First-principles data

1. trigonal ordered W<sub>0.5</sub>Mo<sub>0.5</sub>S<sub>0.5</sub>Se<sub>1.5</sub> (P3m1), neutral sulfur antisite on the tungsten site, 24-atom cell: r2SCAN+D3(BJ) mean radial displacement of the defect's first coordination shell (positive outward) 0.039 Å, largest atomic shift in the host crystal 0.185 Å
2. MnZnSe2 (P-3m1), (10-10) surface, 13.0 Å film: LDA work function φ 5.08 eV
3. InGa2Al2Sb4As (Cm): PBE average volume per atom 29.8 A^3/atom
4. monoclinic PtPdGeSi (P2<sub>1</sub>/m): PET-OMat-S (machine-learned potential) frequency of the lowest Γ-point optical mode (negative values denote imaginary frequencies) 55.05 cm-1
5. Ta6CN2 (P312), neutral N vacancy (site 2 of 2), 27-atom cell, from the pure elements: LDA formation energy E<sub>f</sub> 4.48 eV
6. monoclinic InSb<sub>3</sub>Se<sub>3</sub>Te<sub>3</sub> (Cm), free-standing 2D crystal, 1 layer: LDA (remark: doubtful) VBM depth below vacuum 5.58 eV
7. trigonal InGaAlN<sub>3</sub> (P3m1): WC calculated largest eigenvalue gap in the neighborhood of the Fermi level 0.730 eV, calculated energy of the lowest unoccupied state relative to the highest occupied state 0.730 eV
8. Cs2BiSbO4 (C2), N substituting for O (next to 1 Sb), 25% N: HSE06 calculated largest eigenvalue gap in the neighborhood of the Fermi level 1.392 eV, calculated energy of the lowest unoccupied state relative to the highest occupied state 1.072 eV, net spin magnetization integrated over the cell 1 Bohr magnetons, maximum local spin moment 0.351 Bohr magnetons
9. orthorhombic Ta<sub>2</sub>O<sub>5</sub>(010) slab (Cmmm), 13.0 Å film: PBEsol E<sub>surf</sub> 0.74 J/m^2
10. orthorhombic ordered WGe<sub>0.5</sub>Si<sub>1.5</sub>(010) slab (Amm2), 9.2 Å film: PBE avg. NN distance r<sub>NN</sub> 2.541 Å, distance between the top and bottom atomic planes of the slab 7.523 Å, smallest interatomic separation 2.494 Å
11. hexagonal WSiC<sub>2</sub> (P6<sub>3</sub>mc), neutral silicon interstitial, 32-atom cell, from the pure elements: MACE-MPA-0 (machine-learned potential) formation energy E<sub>f</sub> 1.77 eV
12. monoclinic Hf<sub>6</sub>Al<sub>2</sub>CN (C2/m): PBE (remark: doubtful: it includes the strain energy of another functional's geometry) E<sub>form</sub> -0.80 eV atom⁻¹